Computed values

r²SCAN with HSE06's shift predicts that amorphous lanthanum titanium oxide (Ti/(La+Ti) = 0.43) (remark: a learned potential made the glass) has a calculated Tauc optical gap of 4.64 eV and an optical constant n at 633 nm of 2.137. r²SCAN+rVV10 gives amorphous Si0.66N0.34:H (50 at.% H, density 2.175 g/cm³) (remark: a learned potential made the glass) a Young's modulus E of 81.2 GPa, a bond length (mean) of 1.861 Å, an energy of formation of -0.249 eV/atom and a hydrostatic pressure of 8.4 GPa.